DFT results

Formula  Functional  Remark  log10 of the backward rate constant in site⁻¹ s⁻¹ at 300 °C and unit coverages
the reaction SiI3CH3* → CH3* + SiI3* on Mo(110)  harmonic transition-state theory on optB88-vdW//rev-vdW-DF2  the same calculation in rev-vdW-DF2 missed its lab check on barriers; it probably has a faster way to split; only an estimate, as no saddle converged; a reactant or product has no intact minimum  -2.7
Ru(PF2)(PF3)* → Ru(PF3)* + PF2* on Ru(0001)  harmonic transition-state theory on optB88-vdW//rev-vdW-DF2  the same calculation in rev-vdW-DF2 missed its lab check on barriers; a bond is so stretched that an adsorbate may be little more than its pieces; a ligand is bound by another atom than usual  5.7
surface reaction SiHI3(ads) → SiI3(ads) + H(ads) on C49-TiSi2(021) with Si termination (lattice parameters a < c < b)  harmonic transition-state theory on rev-vdW-DF2  this method missed its lab check on barriers; the surface itself rearranges; an adsorbate has partly split  2.0
reaction MoH2Cp2* + H* → MoHCp2* + H2* on Si-terminated hexagonal MoSi2(10-11)  harmonic transition-state theory on r2SCAN+rVV10//rev-vdW-DF2  the same calculation in rev-vdW-DF2 missed its lab check on barriers; the surface itself rearranges  -0.7